First-principles data

Calculations on the complex formed by substitutional Nb on the Hf site and substitutional C on the O site in monoclinic hafnium oxide (C1-symmetric defect at the 3-fold O site, q = +3) with r2SCAN (remark: the structure may be metastable in r2SCAN) yield a ⟨d(C–O)⟩ over 2 O neighbors of the defect C of 1.495 angstrom and a net spin magnetic moment of 0 μB.